DFT results

Q: What does r²SCAN+rVV10 give for a free-standing (100) film of 6 cation layers cut from cubic (fluorite, Fm-3m) CeO2 (with 1 × (O replaced by NH) on each face per 29 Å² cell) (remark: not checked against measurements)?
A: The interlayer spacing between cation layers 1 and 2 (numbered from the surface, averaged over both faces) is 2.714 Å, the interlayer spacing between cation layers 2 and 3 (numbered from the surface, averaged over both faces) is 2.719 Å and the interlayer spacing between cation layers 3 and 4 (numbered from the surface, averaged over both faces) is 2.716 Å.

Task: estimate the r²SCAN+rVV10 result for the 6-cation-layer brookite TiO$_2$(010) slab in vacuum (reference cell for hkl: 9.2 × 5.4 × 5.1 Å, adsorbate loading per face: 5 H$_2$O per 47 Å²) (remark: not checked against measurements).
Answer: interlayer spacing between cation layers 1 and 2 (numbered from the surface, averaged over both faces) 2.729 Å, interlayer spacing between cation layers 2 and 3 (numbered from the surface, averaged over both faces) 2.726 Å and interlayer spacing between cation layers 3 and 4 (numbered from the surface, averaged over both faces) 2.721 Å

Q: What does r²SCAN+rVV10 give for a free-standing (112) film of 8 cation layers cut from tetragonal (P42/nmc) HfO2 (indexed on a 3.6 × 3.6 × 5.2 Å cell, with 1 NH3 taken up on each face per 36 Å² cell) (remark: not checked against measurements; it may have no barrier to the lower form; sensitive to the arrangement of H; only metastable)?
A: The separation of cation layers 1 and 2 (layer 1 at the face with the higher vacuum level) is 1.632 Å, the separation of cation layers 2 and 3 (layer 1 at the face with the higher vacuum level) is 1.884 Å, the separation of cation layers 3 and 4 (layer 1 at the face with the higher vacuum level) is 1.795 Å, the separation of cation layers 4 and 5 (layer 1 at the face with the higher vacuum level) is 1.819 Å, the separation of cation layers 5 and 6 (layer 1 at the face with the higher vacuum level) is 1.802 Å and the separation of cation layers 6 and 7 (layer 1 at the face with the higher vacuum level) is 1.891 Å.

Q: What does r²SCAN+rVV10 give for an unsupported (001) nanosheet comprising 6 cationic layers of orthorhombic Pca21-Hf$_{0.5}$Zr$_{0.5}$O$_2$ (alternating hafnium and zirconium planes, polar c axis, 1 HCl taken up for every 26 Å² of each face, faces designated by the polarization as cut) (remark: not checked against measurements; the film left that phase as it relaxed, and what it became depends on the search)?
A: The interplanar spacing of cation planes 1 and 2, indexed from the surface the polarization points toward is 2.609 Å, the interplanar spacing of cation planes 3 and 4, indexed from the surface the polarization points toward is 2.590 Å and the interplanar spacing of cation planes 5 and 6, indexed from the surface the polarization points toward is 2.547 Å.

Q: What does r²SCAN+rVV10 give for a P42/mnm bct ZnO (100) film, free-standing, 6 cation layers (Miller indices referred to a 5.5 × 5.5 × 3.3 Å cell, 2×1 surface cell, 2 H$_2$O adsorbed per 36 Å² cell on each surface) (remark: not checked against measurements)?
A: The interlayer spacing between cation layers 1 and 2 (numbered from the surface, averaged over both faces) is 2.793 Å, the interlayer spacing between cation layers 2 and 3 (numbered from the surface, averaged over both faces) is 2.759 Å and the interlayer spacing between cation layers 3 and 4 (numbered from the surface, averaged over both faces) is 2.752 Å.

Q: What does r²SCAN+rVV10 give for an unsupported (101) nanosheet comprising 8 cationic layers of orthorhombic Pca21-ZrO$_2$ (c is the polar axis, O adatoms bound as peroxide, 1 per 37 Å² on each surface) (remark: not checked against measurements; it may have no barrier to the lower form; only metastable)?
A: The interplanar spacing of cation planes 1 and 2, indexed from the surface the polarization points toward is 1.746 Å, the interplanar spacing of cation planes 2 and 3, indexed from the surface the polarization points toward is 1.899 Å, the interplanar spacing of cation planes 3 and 4, indexed from the surface the polarization points toward is 1.876 Å, the interplanar spacing of cation planes 4 and 5, indexed from the surface the polarization points toward is 1.838 Å, the interplanar spacing of cation planes 5 and 6, indexed from the surface the polarization points toward is 1.885 Å and the interplanar spacing of cation planes 6 and 7, indexed from the surface the polarization points toward is 1.944 Å.